DFT results

| Crystal | Space group | Functional | Remark | Result |
|---|---|---|---|---|
| MnFe2Co3 | C2/m | MACE-MPA-0 (machine-learned potential) | - | Hill-averaged shear modulus GH 69.35 GPa; modulus of elasticity (Hill average) 181.7 GPa; polycrystalline Poisson's ratio ν (Hill average) 0.310; longitudinal sound velocity vl (polycrystalline) 5.519 km s⁻¹; polycrystalline shear wave velocity 2.894 km s⁻¹; θD from the mean sound velocity 427.2 K |
| Pt2CuZn | I4/mmm, tetragonal | PBEsol | - | DOS within ~0.2 eV of EF 0.360 states/eV per atom; Fermi velocity averaged over the Fermi surface 7.831 10⁵ m/s; Hill-averaged shear modulus GH 69.19 GPa; modulus of elasticity (Hill average) 187.4 GPa; elastic stiffness coefficient c11 295.0 GPa; elastic stiffness coefficient c12 175.0 GPa |
| AuPd3 | Cmmm, orthorhombic | HSE06 | doubtful: it relaxed to a cell whose proportions differ from the given one's by over 8% | average volume per atom 15.6 Å³ per atom |
| CuAg6Bi2 | P-62m | r2SCAN | - | average volume per atom 20.3 Å³ per atom |